Within r2SCAN, the (210) surface of GdRhTe [F-43m] is found to have a specific surface energy of 1.04 J m-2. The (110) surface of Cu2HgSiS4 [Pmn21] was studied in r2SCAN+rVV10, where its specific surface energy equals 0.42 J m-2. The (101) surface of Hf3SnO8 [P-1] was studied in r2SCAN, where its specific surface energy equals 1.42 J m-2. ordered Ga₀.₂Al₀.₈Sb (130) [I4̄, No. 82] was studied in r2SCAN+rVV10, where its specific surface energy equals 0.84 J m-2. Within r2SCAN, Sr₃Ag₄Ga₄ (100) [Immm, No. 71] is found to have a specific surface energy of 0.66 J m-2. Zn₃Ga₂O₆ (112̄6) [R3m, No. 160] was studied in r2SCAN, where its specific surface energy equals 1.21 J m-2. Within r2SCAN+rVV10, BaTeS₃ (210) [Pnma, No. 62] is found to have a specific surface energy of 0.37 J m-2. The (103) surface of Fe4CoAl5 [P4/mmm] was studied in r2SCAN, where its specific surface energy equals 1.92 J m-2. Within r2SCAN+U, CeCdV₂O₈ (100) [I4̄m2, No. 119] is found to have a specific surface energy of 0.52 J m-2. Within r2SCAN, Fe₆AlGe (100) [P4/mmm, No. 123] is found to have a specific surface energy of 2.08 J m-2. Within r2SCAN+rVV10, SrGeOSe₂ (100) [P2₁2₁2₁, No. 19] is found to have a specific surface energy of 0.65 J m-2. Within r2SCAN, CaPd₆Sb₄ (101̄1) [P6̄m2, No. 187] is found to have a specific surface energy of 0.75 J m-2. LiSbS (201) [P4/nmm, No. 129] was studied in r2SCAN+rVV10, where its specific surface energy equals 0.36 J m-2. Within r2SCAN, Ti₄WIr₃ (101) [I4/mmm, No. 139] is found to have a specific surface energy of 2.68 J m-2. ordered Mg₀.₂₅Hg₀.₇₅Te (210) [P4̄3m, No. 215] was studied in r2SCAN, where its specific surface energy equals 0.20 J m-2. A (112̄0) slab of Mg₃TeO₆ (magnesium orthotellurate) [R3̄, No. 148] was studied in r2SCAN+rVV10, where its specific surface energy equals 1.49 J m-2. Within r2SCAN, LaN₂ (110) [C2/c, No. 15] is found to have a specific surface energy of 0.97 J m-2. Within r2SCAN, SrAu₃Ga₄ (113) [P4/mmm, No. 123] is found to have a specific surface energy of 0.85 J m-2. Within r2SCAN, the (015) surface of ScTiGe4 [Amm2] is found to have a specific surface energy of 1.20 J m-2. Within r2SCAN+rVV10, Cs₂HgSbBr₆ (111) [Fm3̄m, No. 225] is found to have a specific surface energy of 0.07 J m-2. Within r2SCAN+rVV10, ordered Ag₂Te₀.₅Se₂.₅ (101) [Pm, No. 6] is found to have a specific surface energy of 0.38 J m-2. Within r2SCAN, Os₃Ge₇ (110) [Im3̄m, No. 229] is found to have a specific surface energy of 1.37 J m-2. Within r2SCAN, the (110) surface of Y3In5O12 [Ia-3d] is found to have a specific surface energy of 1.66 J m-2. Within r2SCAN, Ho₃Rh₃Ga₈ (001) [Immm, No. 71] is found to have a specific surface energy of 1.23 J m-2.